Computed values

Crystal & Symmetry & Case & Functional & Remark & Result & measured \\
\hline
Ir$_{5}$Mn$_{3}$ & Cmmm & - & r2SCAN meta-GGA & - & minimum swap energy ΔE$_{swap}$ over pairs of unlike atoms -0.07 eV & - \\
Au$_{2}$CuTi$_{3}$ & Pmma & - & r2SCAN meta-GGA & the magnetic order is undecided & site magnetic moment (max.) 0.93 Bohr magnetons; J$_{s}$ 0.00 T; modulus of the electron spin polarization P(E$_{F}$) 0.00 % & - \\
Pt$_{7}$RuV$_{4}$ & Cmm2 & - & DFT-LDA & - & cell volume per atom 13.8 Å³/atom & - \\
GePPd$_{4}$ & Pnma & (114) facet & RPBE & - & RPBE ΔE$_{ads}$(*H) -0.15 eV & - \\
Ag$_{7}$Mo$_{4}$O$_{16}$ & R$\bar{3}$m & - & r2SCAN meta-GGA & - & cell volume per atom 14.6 Å³/atom & - \\
O$_{5}$V$_{2}$ & P4$_{2}$/mbc & (201) facet & r2SCAN meta-GGA & - & E$_{surf}$ 0.27 J/m² & - \\
AlGa$_{2}$Te$_{3}$ & C2/m & substitutional Sb impurity at the Te site & the study of a defect (r²SCAN+rVV10, against HSE06's band edges) & - & defect formation energy E$_{f}$ (E$_{F}$ at midgap, most favorable chemical potentials) 0.44 eV & - \\
As$_{8}$OsRh$_{15}$ & P$\bar{4}$2m & (112) facet, slab: large & BEEF-vdW, on RPBE's structures & - & H adsorption energy (BEEF-vdW) -0.81 eV; S adsorption energy (BEEF-vdW) -1.56 eV; BEEF-vdW adsorption energy of H relative to that of S 0.74 eV & - \\
Ca$_{2}$DyO$_{6}$Ta & Pc & - & r2SCAN meta-GGA & - & static dielectric constant κ 38.5 & Ca(Dy0.5Ta0.5)O3 (alloy, perovskite, P21/c): static permittivity 30 (ceramic, microwave frequency) \\
LaNaO$_{4}$Si & Pnma & - & HSE06 hybrid DFT & - & cell volume per atom 14.6 Å³/atom & - \\
Au$_{2}$S$_{3}$Si & Cmce & (021) facet & r²SCAN+rVV10 & - & ionization potential 6.01 eV & - \\
zinc-blende BP & F$\bar{4}$3m & (110) facet, slab: large & the study of adsorption in HSE06 (starting from r²SCAN's structures) & - & HSE06 adsorption energy of H -0.26 eV & - \\
O$_{5}$Pb$_{3}$Ti & P2$_{1}$ & - & r2SCAN meta-GGA & - & cell volume per atom 18.1 Å³/atom & - \\
F$_{6}$Rb$_{3}$Y & Ia$\bar{3}$ & - & r²SCAN+rVV10 & - & shear modulus 10 GPa; Young's modulus E 26 GPa & - \\
ZrMnFe & Imma & (010) surface & r2SCAN meta-GGA & - & E$_{surf}$ 2.08 J/m² & - \\
Cs2KLaH6 & Fm-3m & - & r²SCAN+U, at the ground state's structure & - & predicted Ce³⁺ 5d level position below the host CBM 0.45 eV & - \\
ISbSc$_{2}$Zn & R$\bar{3}$m & - & r2SCAN meta-GGA & - & magnetic moment per atom 0.00 Bohr magnetons per atom & - \\
paraelectric LiNbO$_{3}$ & R$\bar{3}$c & - & r²SCAN+rVV10 & - & bulk elastic modulus 164 GPa & LiNbO3 (R3c): bulk modulus 112 GPa \\
LaNi$_{3}$ & Pmma & - & r²SCAN+rVV10 & the magnetic order is undecided & site magnetic moment (max.) 0.33 Bohr magnetons; J$_{s}$ 0.10 T; modulus of the electron spin polarization P(E$_{F}$) 45 %; energy gain of the FM state over the most stable alternative spin configuration 1.7 meV per magnetic atom & - \\
CaGa$_{4}$NbS & P4/nmm & - & r2SCAN meta-GGA & - & shear modulus 34 GPa; Young's modulus E 88 GPa & - \\
O$_{11}$SnTa$_{4}$ & P6$_{3}$22 & - & HSE06 hybrid DFT & - & theoretical E$_{g}$ (direct) 3.34 eV; theoretical band-gap energy (incl. SOC) 3.22 eV & - \\
O$_{7}$Pb$_{4}$ & R$\bar{3}$ & - & HSE06 hybrid DFT & - & cell volume per atom 17.9 Å³/atom & - \\
MgBeSe2 & Pna21 & (110) surface & r2SCAN meta-GGA & - & ionization potential 6.63 eV & - \\
Hf$_{2}$N$_{5}$RbTi$_{2}$ & R$\bar{3}$m & - & r2SCAN meta-GGA & - & magnetic moment per atom 0.00 Bohr magnetons per atom & - \\